[rev-vdW-DF2] diamond-cubic Ge in Fd-3m: Vickers hardness predicted by an empirical model = 6.222 GPa, isotropic aggregate V_P = 4.728 km s⁻¹, transverse sound velocity v_t of the polycrystalline aggregate = 2.873 km s⁻¹, Debye temperature from elastic constants = 326.9 K; vs measured: microindentation hardness = 7.644 GPa, longitudinal speed of sound = 5.41 km/s, transverse speed of sound = 3.2 km/s (cubic), Debye temperature = 374 K (pure)